gas-phase reaction NbMeF4 → NbF4 + Me by PBE0-D3(BJ) → length of the Nb-C bond to the dissociating ligand before dissociation 2.125 angstrom, cumulative Wiberg-Mayer bond order of the leaving ligand to the remaining fragment 0.95, relaxed stretching force constant of the bond being broken 220 N/m, Bader charge of the leaving ligand in the reactant -0.30 e, vertical electronic dissociation energy (unrelaxed fragments) 316 kJ/mol
gas-phase reaction Nb(nPr)Cl4 → NbCl4 + nPr by PBE0-D3(BJ) → length of the Nb-C bond to the dissociating ligand before dissociation 2.152 angstrom, cumulative Wiberg-Mayer bond order of the leaving ligand to the remaining fragment 0.90, relaxed stretching force constant of the bond being broken 172 N/m, Bader charge of the leaving ligand in the reactant -0.23 e, vertical electronic dissociation energy (unrelaxed fragments) 263 kJ/mol